Computed values

AlAsS$_{3}$ (space group C2/m) by hybrid DFT (HSE06) → computed bandgap 2.0 eV